Computed values

## orthorhombic Co1 Ge1 Pa1 (Pnma, orthorhombic), (210) facet, without spin polarization
r2SCAN results
surface energy: 1.40 J/m2

## hexagonal Cr1 N4 V3 (P-6m2, hexagonal)
r2SCAN results
volume: 8.3 Å³/atom

## HgBS (P-3m1)
r2SCAN+rVV10 results
volume: 17.4 Å³/atom

## tetragonal Ca1 Pt2 Si2 (I4/mmm, tetragonal)
r2SCAN results
volume: 18.0 Å³/atom

## cubic Ce1 O8 Pd6 (Fm-3m, cubic)
HSE06 results
theoretical least direct gap: 2.54 eV

## triclinic F2 N3 Os1 (P-1, triclinic)
r2SCAN+rVV10 results
formation energy: -0.74 eV/atom

## orthorhombic Bi1 La3 O7 (Cmcm, orthorhombic)
r2SCAN results
formation energy: -2.93 eV/atom

## tetragonal Al4 Fe1 N5 (I-4, tetragonal), temperature: 300
Boltzmann equation in r2SCAN results
mean width of the phonons, as a share of their frequency, at 300 K by the Boltzmann equation in r2SCAN: 0.24 %
share of the lattice thermal conductivity that is tunnelling between modes at 300 K by the Boltzmann equation in r2SCAN: 0.12 %

## tetragonal B2 Ba1 C2 (I4/mcm, tetragonal)
DD-r2SCANH with spin-orbit coupling results
excess of the least direct gap over the band gap by DD-r2SCANH: 0.27 eV

## tetragonal Sb2 Se1 Sr4 (I-42d, tetragonal), temperature: 300, bands: hse06, carriers: electrons, doping: 19
strained cells' stresses (r2SCAN+rVV10) results
longitudinal modulus, as AMSET was given it: 65 GPa

## rhombohedral W3C (tritungsten carbide) (R-3c, rhombohedral)
r2SCAN results
shear modulus: 83 GPa
Young's modulus: 231 GPa

## tetragonal Co1 Ga3 (P42/mnm, tetragonal)
r2SCAN, from the optical spectrum results
plasma energy of the free electrons: 2.51 eV

## CsAu3Ga4 (P4/mmm)
r2SCAN+rVV10 results
spin polarisation of the current, negative for the minority spin: 0.00 %
root-mean-square Fermi velocity: 8.87 10⁵ m/s
lowest plasma frequency of any direction: 2.00 eV
resistivity times mean free path: 16.9 10⁻¹⁶ Ω m²
resistivity times mean free path, along the best axis: 11.9 10⁻¹⁶ Ω m²
resistivity times mean free path, along the worst axis: 96.1 10⁻¹⁶ Ω m²

## orthorhombic B2 Be1 C1 N4 (Pmn21, orthorhombic)
r2SCAN results
magnetic moment: 0.00 μB/atom

## Y8Pt8O27 (P-4m2)
r2SCAN results
volume: 12.3 Å³/atom

## hexagonal As3 Ge1 Na1 Si2 (P63, hexagonal)
r2SCAN, of the electrons alone, at long wavelengths results
birefringence: 0.071
refractive index: 4.104

## rhombohedral (PH4)Cl·3HF (R3, rhombohedral)
r2SCAN+rVV10 results
magnetic moment: 0.00 μB/atom

## tetragonal ZnS (zinc(II) sulfide) (P42/mnm, tetragonal)
HSE06 results
theoretical band gap: 3.52 eV
lab value: ZnS (β, zincblende, F-43m): band gap = 3.84 eV

## orthorhombic Cs1 Rb2 Ta1 Te4 (Pnma, orthorhombic)
r2SCAN+rVV10 results
magnetic moment: 0.00 μB/atom

## cubic Cu1 Si2 (Fm-3m, cubic), (100) facet
r2SCAN results
surface energy: 0.69 J/m2

## tetragonal As1 In1 S4 (I-4, tetragonal)
r2SCAN+rVV10 results
lattice thermal conductivity along a at 300 K by the Boltzmann equation in r2SCAN: 2.19 W/(m K)
lattice thermal conductivity along b at 300 K by the Boltzmann equation in r2SCAN: 2.19 W/(m K)
lattice thermal conductivity along c at 300 K by the Boltzmann equation in r2SCAN: 3.37 W/(m K)
free path beyond which half of the heat is carried at 300 K by the Boltzmann equation in r2SCAN: 32.9 nm
mean lattice thermal conductivity with one isotope of each element at 300 K by the Boltzmann equation in r2SCAN: 2.60 W/(m K)
share of the heat-carrying phonons' scattering that is by four-phonon collisions at 300 K by the Boltzmann equation in r2SCAN: 12.0 %

## cubic Hf1 O3 Ra1 (Pm-3m, cubic)
r2SCAN results
energy given off on taking up solid Si: 0.00 eV per Si atom
mass that the first step takes up as Si: 0.0 %

## super-Cmcm indium(III) antimonide
Eliashberg theory (on r2SCAN's linear response, with PBEsol's spin-orbit correction) results
Sommerfeld coefficient γ in r2SCAN, with any correction for spin-orbit coupling: 3.54 mJ/(mol K²)
superconducting temperature by anisotropic Eliashberg theory in r2SCAN, with any correction for spin-orbit coupling: 4.0 K
electron-phonon coupling λ: 0.93
superconducting temperature by isotropic Eliashberg theory: 3.9 K
spread of the superconducting gap over the Fermi surface in r2SCAN, with any correction for spin-orbit coupling: 23 %
London penetration depth without defects in r2SCAN, with any correction for spin-orbit coupling: 44 nm
lab value: InSb (like A5): superconducting temperature = 4.8 K (metastable, quenched from 170 kbar into liquid nitrogen)

## orthorhombic SbO2 (antimony(III,V) oxide) (Pbcn, orthorhombic)
r2SCAN+rVV10 results
spin polarisation of the current, negative for the minority spin: 0.00 %
root-mean-square Fermi velocity: 4.69 10⁵ m/s
lowest plasma frequency of any direction: 2.03 eV
resistivity times mean free path: 31.2 10⁻¹⁶ Ω m²
resistivity times mean free path, along the best axis: 17.9 10⁻¹⁶ Ω m²
resistivity times mean free path, along the worst axis: 50.3 10⁻¹⁶ Ω m²

## orthorhombic Be2 S1 Se1 (Pna21, orthorhombic)
r2SCAN results
theoretical least direct gap: 4.07 eV

## monoclinic Ga2 Pb13 Y5 (Pm, monoclinic), element: Y
a learned potential, harmonic, on a structure that the potential relaxed and DFT didn't results
lowest optical phonon at Γ (negative if imaginary) by a learned potential: 31 cm⁻¹
highest phonon at Γ without the LO shift by a learned potential: 148 cm⁻¹
lowest phonon among the waves that double the cell (negative if imaginary) by a learned potential: 15 cm⁻¹
most imaginary phonon (negative, or 0 if there is none) by a learned potential: 0 cm⁻¹
top of the phonon spectrum by a learned potential: 148 cm⁻¹
mean phonon frequency by a learned potential: 77 cm⁻¹

## orthorhombic Co2 In1 P1 (Pmmn, orthorhombic)
r2SCAN results
volume: 13.8 Å³/atom

## CsPbH3 (R3m)
r2SCAN results
bulk modulus: 10 GPa

## tetragonal Cu1 Dy1 Si2 Zn1 (I-4m2, tetragonal)
r2SCAN results
bulk modulus: 111 GPa

## trigonal Al1 Gd1 O6 Te1 (P312, trigonal), temperature: 300
Boltzmann equation in PET-OMat, on a structure that the potential relaxed and DFT didn't results
mean lattice thermal conductivity at 300 K by the Boltzmann equation in a learned potential: 8.11 W/(m K)
lattice thermal conductivity in its best direction at 300 K by the Boltzmann equation in a learned potential: 8.62 W/(m K)
lattice thermal conductivity in its worst direction at 300 K by the Boltzmann equation in a learned potential: 7.08 W/(m K)
ratio of the best direction's lattice thermal conductivity to the worst's at 300 K by the Boltzmann equation in a learned potential: 1.22
mean lattice thermal conductivity with one isotope of each element at 300 K by the Boltzmann equation in a learned potential: 8.22 W/(m K)
mean width of the phonons, as a share of their frequency, at 300 K by the Boltzmann equation in a learned potential: 1.09 %

## tetragonal Al1 Fe1 Ga2 (P42/mnm, tetragonal)
r2SCAN results
density: 5.98 g/cm³
energy above competing phases: 34 meV/atom
cohesive energy: 3.60 eV/atom

## monoclinic O6 Pt2 Sn1 (C2/m, monoclinic), (201) facet
r2SCAN results
ionization potential: 7.01 eV